First-principles data

Compound & Space group & System & Theory & Remark & Result \\
\hline
gas-phase dissociative electron attachment e⁻ + SiMe3(OiPr) → SiMe2(OiPr)⁻ + CH3 & - & - & CCSD(T)//ωB97X-D3(BJ) & not checked against measurements & thermochemical threshold Eth(0 K) 2.94 eV \\
AbC AbC-stacked PtSSe/PtSe2 heterobilayer with PtSSe on top, ordered S-Pt-Se from the bottom & - & bottom-up stacking notation, uppercase anions, strained into a commensurate 1×1 cell & LDA & not checked against measurements & interlayer separation measured between the facing planes of atoms 2.210 Å; potential step ΔV (upper minus lower vacuum) 361.9 mV; in-plane rigid-layer mode frequency 37.0 cm⁻¹; rigid-layer compressional mode frequency 39.6 cm⁻¹ \\
zincblende Si0.5Ge0.5 & #216 & substitutional P on the Ge site complexed with a Ge monovacancy, alloy with ordered site occupancy, spin-only moment 1 μ_B at charge state 0, 0 μ_B at charge state -1 & HSE06 & the same atoms are lower as another defect; it has rearranged away from the named sites; one vibration describes it poorly; such values missed their lab check & SHR in charge state 0, from the geometry of charge state -1 23; effective phonon frequency ħΩ for charge state 0 in the 0/-1 configuration coordinate diagram 12 meV; SHR in charge state -1, from the geometry of charge state 0 18; effective phonon frequency ħΩ for charge state -1 in the 0/-1 configuration coordinate diagram 12 meV; FWHM at 0 K of the luminescence from electron capture by a centre of charge 0 0.05 eV \\
HfClF3···SiF(CH3)3 product complex formed by gas-phase ligand exchange between HfF4 and SiCl(CH3)3 & - & multiplicity: singlet & r2SCAN-D4//ωB97X-D3(BJ) & not checked against measurements & enthalpy at 298 K with respect to the infinitely separated reactants -79.5 kJ/mol \\
Si3N4 on polar GaN surfaces & - & N atom (bonded to 1 H at 1.02 Å and 2 Si at 1.72 to 1.75 Å; 2.5 Å from the defect's centre; 2.6 Å into the amorphous Si3N4 from the interface at the Ga face (0001) of GaN) at an N dangling bond (backed by two Si and one Ga) (charge 0; spin moment 1 μB; 1.1 Å into the amorphous Si3N4 from the interface at the Ga face (0001) of GaN) in a stack & HSE06 & one small model of the interface & net charge on N from ground-state IAO population analysis -0.94 e \\
amorphous In-Ga mixed oxide with a molar In-to-Ga ratio of 2:1 & - & O atom (bonded to 2 In and 1 Ga; 2.45 Å from the defect) at interstitial H (charge -1; as H on metal; nearest metals In at 1.9 Å, In at 2.3 Å, Ga at 3.0 Å, Ga at 3.1 Å and In at 3.2 Å) & r2SCAN & such values missed their lab check; a learned potential made the glass; usually not the lowest form at this charge & ¹⁷O NMR quadrupolar coupling parameter C_Q 5.56 MHz; asymmetry parameter η of the electric field gradient tensor 0.58 \\
bare tetragonal SrTiO3(001), TiO2-ended & - & ordered monolayer of C6H6O (R-OH → RO* + H*, R = phenyl, H* on a surface anion), coverage 3.3 molecules nm⁻², 1 per surface cell & rev-vdW-DF2 & this kind of calculation missed its lab check; such changes were mostly too negative & work function shift ΔΦ on coating (vacuum-level step, excluding band bending) -0.32 eV \\
SiH2I2(ads) → SiH2I(ads) + I(ads) over I-precovered (5.1 per nm²) Co/Si-terminated CoSi(100) & - & periodic surface cell of 1.17 square nanometres & optB88-vdW//rev-vdW-DF2 & the same calculation in rev-vdW-DF2 missed its lab check on clean surfaces' barriers; the layer rearranges into a higher form than its reference, and a lower one may exist; the search may have missed a lower arrangement of the layer; only an estimate, as no saddle converged; it binds differently on the clean surface & difference in gas-referenced transition-state energy between the covered and clean surfaces (covered − clean) 3.27 eV \\